DFT results

We ran DFT-r2SCAN on Gd$_{8}$Lu$_{7}$GaO$_{24}$ in P$\bar{1}$ and found that its volumetric mass density is 9.08 g/cc, its E$_{hull}$ (compound itself excluded from the hull) is 57 meV atom⁻¹ and its cohesive energy (E$_{coh}$) is 6.97 eV/atom. When Pd$_{6}$CuTe in Fm$\bar{3}$m is calculated with DFT-r2SCAN, the volumetric mass density is 11.20 g/cc, the E$_{hull}$ (compound itself excluded from the hull) is 72 meV atom⁻¹, the cohesive energy (E$_{coh}$) is 3.96 eV/atom and the DOS at the Fermi level is 0.92 per eV per atom. We ran DFT-r2SCAN on Rh5Al2Si in Pbam and found that its volumetric mass density is 9.34 g/cc, its E$_{hull}$ (compound itself excluded from the hull) is -12 meV atom⁻¹, its cohesive energy (E$_{coh}$) is 5.75 eV/atom and its DOS at the Fermi level is 0.37 per eV per atom. We ran rev-vdW-DF2 on YBiTe$_{3}$ in R3m and found that its volumetric mass density is 6.60 g/cc and its E$_{hull}$ (compound itself excluded from the hull) is 22 meV atom⁻¹. Experiment gives YBiTe3 (Bi2Te2S type, R-3m) a density of 6.78 g/cm³ (directly measured density). When La$_{5}$Bi$_{2}$Sb$_{2}$ in Cmce is calculated with r2SCAN+rVV10, the volumetric mass density is 7.40 g/cc, the E$_{hull}$ (compound itself excluded from the hull) is 41 meV atom⁻¹, the cohesive energy (E$_{coh}$) is 4.78 eV/atom and the DOS at the Fermi level is 0.88 per eV per atom. When Ba$_{5}$Ga$_{6}$O$_{14}$ in Cmc2$_{1}$ is calculated with DFT-r2SCAN, the volumetric mass density is 5.45 g/cc, the E$_{hull}$ (compound itself excluded from the hull) is 42 meV atom⁻¹ and the cohesive energy (E$_{coh}$) is 5.18 eV/atom. We ran DFT-r2SCAN on calcium zinc oxysulfide in P6$_{3}$mc and found that its volumetric mass density is 3.70 g/cc, its E$_{hull}$ (compound itself excluded from the hull) is 8 meV atom⁻¹ and its cohesive energy (E$_{coh}$) is 4.42 eV/atom. Experiment gives it a density of 3.66 g/cm³ (hexagonal, calculated from lattice parameters). We ran r2SCAN+U on Mn(BF$_{4}$)F in Pnma and found that its volumetric mass density is 2.92 g/cc and its E$_{hull}$ (compound itself excluded from the hull) is 15 meV atom⁻¹.